Calculated properties

formula & symmetry & case & method & remark & result \\
\hline
SiGe & R$\bar{3}$m, No. 166 & +1% uniaxial strain along [0001] & HSE06@PBE & - & computed smallest valence-to-conduction band gap at the same k-point 1.657 eV \\
BiRuFe2O6 & R3 & - & LAK & - & magnetization M 0.1 μB per atom \\
PdAu & R$\bar{3}$m, No. 166 & +2.4% uniaxial strain along [1-100], other dimensions held & DFT-PBE & - & average nearest-neighbor distance ⟨d$_{NN}$⟩ 2.868 angstrom; minimum distance from Pd to its nearest neighbors 2.868 angstrom; maximum distance from Pd to its first-shell neighbors 2.933 angstrom \\
TiSe2 & - & sheet & PET-MAD-S 1.6 (machine-learned potential) & - & average in-plane Young's modulus Y$_{2D}$ 64.01 N/m \\
Sn$_{3}$Ge$_{4}$Se$_{4}$Te$_{3}$ & R3m, No. 160 & +1.6% biaxial strain in the (0001) plane & SevenNet-0 (machine-learned potential) & - & strain-induced change in total energy 2.923 meV atom⁻¹; ⟨σ$_{∥}$⟩ (tension positive) 1.024 GPa \\
calcite-type FeBO$_{3}$ & - & spins alternating (0001) planes & DFT (LDA) & doubtful: it includes the strain energy of another functional's geometry & energy relative to the ferromagnetically initialized state -318.5 meV per Fe atom \\
GeSiCSn & Cm & - & DFT-r2SCAN & - & volume per atom 18 Å3/atom \\
Rb$_{6}$ClBr$_{5}$ & C2/m, No. 12 & +1% biaxial strain in the (100) plane & DFT-r2SCAN & - & volume per atom 35 Å3/atom \\